Computed values

When the (110) surface of rock-salt ScN [Fm-3m] (6.4 Å film) is calculated with DFT-r2SCAN, the CBM depth below vacuum is 2.30 eV.
We ran PBE+D3(BJ) on a 2D sheet of HfSSe [No. 11] (2-layer-thick film) and found that its CBM depth below vacuum is 5.09 eV.
When a BeZnO₂(110) slab [No. 122] (d_slab = 6.1 Å) is calculated with DFT-PBE, the CBM depth below vacuum is 3.57 eV.
When a GeSi₂N₄(010) slab [No. 11] (d_slab = 7.5 Å) is calculated with DFT (LDA), the CBM depth below vacuum is 5.17 eV.
We ran DFT-PBE on an InGaAl₂N₄(100) slab [No. 82] (d_slab = 6.9 Å) and found that its CBM depth below vacuum is 4.56 eV.
We ran DFT-PBE on an In₂PSb(112̄0) slab [No. 156] (d_slab = 6.6 Å) and found that its CBM depth below vacuum is 4.33 eV.
When a HfSnO₄(010) slab [No. 65] (d_slab = 3.5 Å) is calculated with DFT-HSE06, the CBM depth below vacuum is 6.09 eV.
When the (11-20) surface of CuPt-ordered Ga2PAs [R3m] (9.8 Å film) is calculated with PBEsol+D3(BJ), the CBM depth below vacuum is 4.23 eV.
We ran PBE+D4 on a GaAl₂As₃(010) slab [No. 44] (d_slab = 18.1 Å) and found that its CBM depth below vacuum is 4.00 eV.
When a 2D sheet of 2H-SnS₂ [No. 164] (2-layer-thick film) is calculated with PBEsol+D3(BJ), the CBM depth below vacuum is 5.17 eV. When SnS2 (P-3m1) is measured, the electron affinity is 4.16 eV (single crystal, 300 K, slight surface contamination, possible band bending, XPS and IPES).
We ran HSE06@PBE on a ZrSiC₂(112̄0) slab [No. 186] (d_slab = 5.0 Å) and found that its CBM depth below vacuum is 3.30 eV.
When an In₃Al₂As₂Sb₃(100) slab [No. 44] (d_slab = 8.9 Å) is calculated with DFT (LDA), the CBM depth below vacuum is 4.16 eV.
When a ZnS(112̄0) slab [No. 160] (d_slab = 3.8 Å) is calculated with DFT-PBE, the CBM depth below vacuum is 3.26 eV. Measurements on ZnS (zincblende, F-43m) find an electron affinity of 3.9 eV.
When a MgGeAs₂(010) slab [No. 33] (d_slab = 12.6 Å) is calculated with SCAN, the CBM depth below vacuum is 4.16 eV.
When the (100) surface of HfTiO4 [C2/m] (5.0 Å film) is calculated with DFT-PBE, the CBM depth below vacuum is 3.57 eV.
When an orthorhombic PbF₂(001) slab (d_slab = 11.5 Å) is calculated with DFT-PBEsol, the CBM depth below vacuum is 2.09 eV.
When a 2D sheet of GeAsSe [No. 52] (2-layer-thick film) is calculated with HSE06@PBE, the CBM depth below vacuum is 3.66 eV.
We ran PBE+D3(BJ) on a Hg₂SeTe(112̄0) slab [No. 156] (d_slab = 8.9 Å) and found that its CBM depth below vacuum is 4.27 eV.
We ran DFT-PBE on the (10-10) surface of 4H-SiC [P63mc] (5.4 Å film, hydrogen-capped) and found that its CBM depth below vacuum is 1.94 eV.
When a ScYO₃(100) slab [No. 12] (d_slab = 5.8 Å) is calculated with DFT (LDA), the CBM depth below vacuum is 2.02 eV.
When a GeCSi₆(010) slab [No. 8] (d_slab = 7.4 Å) is calculated with DFT-PBE, the CBM depth below vacuum is 4.90 eV.
We ran PBE+D3(BJ) on the (001) surface of Mg2ZnO3 [Immm] (18.1 Å film) and found that its CBM depth below vacuum is 2.91 eV.
When the (001) surface of α-cristobalite SiO2 [P43212] (8.8 Å film) is calculated with DFT-r2SCAN, the CBM depth below vacuum is 4.30 eV. Measurements on SiO2 (amorphous) find an electron affinity of 0.9 eV (300 K, approximate).
When a 2D sheet of BiSbSeTe₂ [No. 12] (layer number N = 1) is calculated with PBE+D3(BJ), the CBM depth below vacuum is 4.34 eV.
We ran HSE06@PBE on an AlGa₃As₄(010) slab [No. 8] (d_slab = 6.0 Å) and found that its CBM depth below vacuum is 4.26 eV.
We ran DFT-PBE on a Cd₂SSe(112̄0) slab [No. 156] (d_slab = 6.4 Å) and found that its CBM depth below vacuum is 4.11 eV.
When a sheet of BN [Fmm2] (3 layers) is calculated with rev-vdW-DF2, the CBM depth below vacuum is 2.08 eV. As measured, BN (cubic, F-43m) has an electron affinity of -0.3 eV.
When an In₄NP₂As(112̄0) slab [No. 160] (d_slab = 8.1 Å) is calculated with DFT-PBEsol, the CBM depth below vacuum is 4.46 eV.
We ran DFT (LDA) on an Al₅PAs₄(100) slab [No. 82] (d_slab = 17.8 Å) and found that its CBM depth below vacuum is 4.45 eV.
We ran DFT-PBEsol on a MgO(110) slab (d_slab = 7.5 Å) and found that its CBM depth below vacuum is 2.89 eV. Experiment gives MgO (Fm-3m) an electron affinity of 1 eV.
When the (010) surface of Sc2TiSiO7 [Cm] (8.7 Å film) is calculated with DFT-HSE06, the CBM depth below vacuum is 1.82 eV.
We ran HSE06@PBE on a sheet of monoclinic GaTe [C2/m] (2 layers) and found that its CBM depth below vacuum is 3.67 eV.